Computed values

- K0.5Ag0.5Nb0.75Sb0.25O3/PbZrO3 heterostructure grown on PrScO3(001): a dielectric-dependent hybrid + SOC (remark: this method failed a lab check: barrier for electrons) CBO (PbZrO3 relative to K0.5Ag0.5Nb0.75Sb0.25O3) 1.193 eV
- film of fluorite-type PtIn2(110) on monoclinic NbSb2(001): r2SCAN+rVV10 work of separation 2.11 J/m^2, d_min (film–substrate) 2.68 angstrom, work function difference (PtIn2 minus NbSb2) 0.76 eV
- R-3m Sb(01-15) on Pbcn W2C(010): r2SCAN+rVV10 work of separation 2.44 J/m^2, d_min (film–substrate) 2.27 angstrom, work function difference (Sb minus W2C) -0.58 eV
- Be replacing Ge or Si at the interface between Si0.5Ge0.5 and the Si(110) substrate, 1.19·10¹⁴ at./cm²: r2SCAN (remark: the alloy is an ordered stand-in) segregation energy relative to bulk silicon -0.58 eV, energy to transfer the dopant from the Si0.5Ge0.5 interior to the interface 0.08 eV, relative solute energy in bulk Si0.5Ge0.5 (solute in bulk Si taken as zero) -0.66 eV